Computed values

At the r2SCAN level, tetragonal CaPt2B2C (space group I4/mmm) shows a density of electronic states g(E) within roughly 0.4 eV on either side of the Fermi level of 0.155 states/eV per atom.